Simulation summary

r²SCAN+rVV10 predicts that HgIn4P4S (R3m) has a bulk modulus of 69 GPa.
r²SCAN+U gives CoHF3 (Pnma) a bulk modulus of 24 GPa.
r2SCAN gives K2Hg6Sn (P-3m1) a bulk modulus of 25 GPa.
r2SCAN gives GaSi64 (P-43m) a bulk modulus of 95 GPa.
r²SCAN+rVV10 gives 1T-silicon ditelluride (P-3m1) a bulk modulus of 33 GPa.
r2SCAN gives Zr2Ti2GaC3 (P63/mmc) a bulk modulus of 172 GPa.
r2SCAN gives Cu2CdGeTeS3 (Cm) a bulk modulus of 69 GPa.
r2SCAN gives Hf7TiO16 (P1) a bulk modulus of 159 GPa.